{"compound": "amorphous SiO2 between TaN(001) electrodes with 4.0 more O per nm²", "system": "Ta atom (bonded to 5 N at 2.15 to 2.29 Å and 2 Ta at 2.73 Å; in the electrode's outer plane) in a stack", "method": "PBEsol ΔSCF on r2SCAN geometries", "remark": "atoms' shifts narrowly missed their lab check; one small model of the interface", "Ta 4f binding-energy shift from gaseous TaF5 (Fermi-level reference for the solid, vacuum-level reference for the gas) [eV]": -11.52, "ΔBE (Ta 4f, vs. electrode-interior mean) [eV]": -0.16, "ΔEB(Ta 4f, initial state) relative to the electrode interior mean [eV]": -0.17, "final-state relaxation contribution to the Ta 4f binding-energy shift with respect to the average line inside the electrode [eV]": 0.01}
{"compound": "monoclinic HfO2(001) between TaN(001) electrodes", "system": "Ta atom (bonded to 5 N at 2.06 to 2.55 Å and 1 Hf at 3.30 Å; in the electrode's outer plane) in a stack", "method": "PBEsol ΔSCF on r2SCAN geometries", "remark": "atoms' shifts narrowly missed their lab check; one small model of the interface; the stack has a lower, rebuilt form", "Ta 4f binding-energy shift from gaseous TaF5 (Fermi-level reference for the solid, vacuum-level reference for the gas) [eV]": -11.41, "ΔBE (Ta 4f, vs. electrode-interior mean) [eV]": 0.09, "ΔEB(Ta 4f, initial state) relative to the electrode interior mean [eV]": 0.06, "final-state relaxation contribution to the Ta 4f binding-energy shift with respect to the average line inside the electrode [eV]": 0.03}
{"compound": "amorphous Al2O3 between TaN(001) electrodes with 4.8 more O per nm²", "system": "Ta atom (bonded to 6 N at 2.17 to 2.27 Å and 1 Ta at 2.71 Å; 2.3 Å into the electrode from the electrode's outer plane) in a stack", "method": "PBEsol ΔSCF on r2SCAN geometries", "remark": "atoms' shifts narrowly missed their lab check; one small model of the interface; the stack has a lower, rebuilt form", "Ta 4f binding-energy shift from gaseous TaF5 (Fermi-level reference for the solid, vacuum-level reference for the gas) [eV]": -11.60, "ΔBE (Ta 4f, vs. electrode-interior mean) [eV]": -0.32, "ΔEB(Ta 4f, initial state) relative to the electrode interior mean [eV]": -0.32, "final-state relaxation contribution to the Ta 4f binding-energy shift with respect to the average line inside the electrode [eV]": 0.00}
{"compound": "monoclinic HfO2(001) between TaC(001) electrodes", "system": "Ta atom (bonded to 5 C at 2.05 to 2.31 Å; in the electrode's outer plane) in a stack", "method": "PBEsol ΔSCF on r2SCAN geometries", "remark": "atoms' shifts narrowly missed their lab check; one small model of the interface", "Ta 4f binding-energy shift from gaseous TaF5 (Fermi-level reference for the solid, vacuum-level reference for the gas) [eV]": -11.81, "ΔBE (Ta 4f, vs. electrode-interior mean) [eV]": -0.21, "ΔEB(Ta 4f, initial state) relative to the electrode interior mean [eV]": -0.21, "final-state relaxation contribution to the Ta 4f binding-energy shift with respect to the average line inside the electrode [eV]": 0.00}
{"compound": "amorphous Ta2O5 capacitor with TiN(001) electrodes and 5.2 excess O atoms per nm²", "system": "Ta atom (bonded to 5 O at 1.83 to 2.18 Å; 3.3 Å into the amorphous Ta2O5 from the electrode's outer plane) in a stack", "method": "PBEsol ΔSCF on r2SCAN geometries", "remark": "atoms' shifts narrowly missed their lab check; one small model of the interface; a final state screened by an electron from the metal, up to 1 eV under the poorly screened one; the oxide's binding energies are probably too high", "Ta 4f binding-energy shift from gaseous TaF5 (Fermi-level reference for the solid, vacuum-level reference for the gas) [eV]": -10.04}